{"formula": "AsInSeZn", "sg": "No. 160", "case": "+4.5% (0001) biaxial strain", "xc": "HSEsol", "calculated electronic band gap [eV]": 0.71}
{"formula": "NiTi", "sg": "No. 157", "case": "at p = 4 GPa", "observed": "NiTi (austenite, Pm-3m) at ambient pressure: band gap 0 eV (metallic, no gap)", "xc": "OFR2", "calculated electronic band gap [eV]": 0.00}
{"formula": "LiNO3 (lithium nitrate)", "sg": "No. 167", "xc": "HSE06@PBE", "calculated electronic band gap [eV]": 5.23}
{"formula": "Bi2CaHg2Na2", "sg": "No. 166", "case": "+2% (0001) biaxial strain", "xc": "r2SCAN meta-GGA", "calculated electronic band gap [eV]": 0.00}
{"formula": "BeAs2", "sg": "C2/c", "xc": "HSE06 hybrid DFT", "calculated electronic band gap [eV]": 1.06}
{"formula": "NaCrO2 (sodium chromite)", "sg": "No. 12", "xc": "HSE06 hybrid DFT", "calculated electronic band gap [eV]": 4.86}
{"formula": "AgAuK2Se2", "sg": "No. 12", "xc": "HSE06 hybrid DFT", "calculated electronic band gap [eV]": 2.69}
{"formula": "Y2AsP", "sg": "P4/mmm", "xc": "HSE06 hybrid DFT", "calculated electronic band gap [eV]": 0.00}
{"formula": "AlB2N2P", "sg": "No. 156", "case": "at p = 6 GPa", "xc": "ωB97X", "calculated electronic band gap [eV]": 5.49}
{"formula": "Cl3Li3MoO3", "sg": "No. 146", "xc": "DFT-LDA", "calculated electronic band gap [eV]": 2.68}
{"formula": "InPt2U", "sg": "No. 139", "case": "+3% (001) biaxial strain", "xc": "HSE06 hybrid DFT", "calculated electronic band gap [eV]": 0.00}
{"formula": "ScPtAlGe", "sg": "Cmcm", "xc": "DFT (PBEsol)", "calculated electronic band gap [eV]": 0.00}